First-principles data

| compound | space group | case | method | remark | result |
|---|---|---|---|---|---|
| β-silicon nitride | P6_3/m | Tc-for-Si substitution, total magnetization (μB): 1 for q = +2, 2 for q = +1 | HISS | this method missed its lab check | trap level Et − Ev (+2/+1) 0.35 eV; trap depth Ec − Et (+2/+1) 6.27 eV |
| amorphous InGaZnO4 | - | In atom (with a share of the trapped electrons; neighbours O at 2.16, 2.17, 2.24, 2.26 and 2.57 Å; nearest metal In at 2.80 Å; 1.91 Å from the defect) at an O vacancy with one H 2.3 Å away (charge -1; as H on metal; the missing O was bonded to 3 In and 1 Ga; the metals nearest to the vacant site are In at 1.9 Å, In at 1.9 Å, Ga at 2.1 Å, In at 2.6 Å and Ga at 3.6 Å) | HSE06 on r²SCAN geometries | such values missed their lab check, which had only other elements; a learned potential made the glass; it may ionize in a larger cell; metals trap two of the electrons, and in HSE06 such forms are almost never as stable as charge +1 | ¹¹⁵In NQCC (C_Q) -234 MHz; asymmetry parameter of the nuclear quadrupole interaction 0.33 |
| a-InGaZnO (In:Ga:Zn = 1:1:4) | - | Ga atom (bonded to 4 O; 3.69 Å from the defect) at interstitial H (charge +1; as a hydroxyl; nearest metals Zn at 2.4 Å, In at 2.5 Å, Zn at 2.5 Å, In at 2.6 Å and Zn at 2.7 Å) | DFT-r2SCAN | such values missed their lab check; a learned potential made the glass; includes a lasting rearrangement of the glass | C_Q (e²qQ/h) of ⁷¹Ga -27.3 MHz; asymmetry parameter of the nuclear quadrupole interaction 0.39 |
| bare GaN(10-10) | - | ordered monolayer of the phosphonic acid C11H26NO3P (R-PO(OH)2 → RPO3H* + H*, R = 11-aminoundecyl, H* on a surface anion), 3.04 molecules per nm², 1 per cell | rev-vdW-DF2 | protons moved, so the layer isn't quite the equation's product | tail gauche bond count 0 per cell; mean number of adsorbate–substrate bonds 2 per molecule; avg. bond length, adsorbate O to substrate Ga 1.85 angstrom |
| acid hydrolysis of the Si–N bond in the silicon nitride cluster model Si(OH)3-NHSiH3 by H3O⁺ in aqueous solution | - | 2 added explicit waters, c(etchant) = 1 mol/L, along the associative path | ωB97M-V/SMD//B3LYP-D4 | this method missed its lab check; the change with temperature is unreliable; ωB97M-V's Si-N barriers are far below those from measured etch rates | free energy of activation ΔG_act (80 °C, max. rise from reactants or any prior minimum) 44.4 kJ/mol; log10 of the reaction rate per bond in 1/s from the Eyring equation at 80 °C with 1 M etchant 6.3; free energy of activation ΔG_act (160 °C, max. rise from reactants or any prior minimum) 59.1 kJ/mol; log10 of the reaction rate per bond in 1/s from the Eyring equation at 160 °C with 1 M etchant 5.8 |
| amorphous GaZnO_x (Ga/Zn = 1/5) | - | O atom (bonded to 3 Zn; 3.26 Å from the defect) at an O vacancy holding one H (charge +1; as H on metal; the missing O was bonded to 5 Zn; nearest metals Zn at 1.9 Å, Zn at 2.3 Å, Zn at 2.3 Å, Zn at 2.4 Å and Zn at 2.7 Å) | DFT-r2SCAN | such values missed their lab check; a learned potential made the glass | ¹⁷O QCC (C_Q) 3.72 MHz; asymmetry parameter of the nuclear quadrupole interaction 0.31 |
| reactant complex of the gas-phase oxidative addition Rh(EtCp) + HI → RhH(EtCp)I | - | spin multiplicity 3 | PBE0-D3(BJ)//ωB97X-D3(BJ) | not checked against measurements | enthalpy change from the free reactants at 298 K -85.4 kJ/mol |
| amorphous Ga-Zn oxide (Ga:Zn = 2:1) | - | O atom (of those within 4 Å) whose 1s level changes most at an O vacancy holding one H (charge +1) | HSE06 ΔSCF on r²SCAN geometries | not checked against measurements; a learned potential made the glass; some sites include a lasting rearrangement of the glass | 1σ scatter in ΔEB(O 1s) over 25 sites 0.59 eV |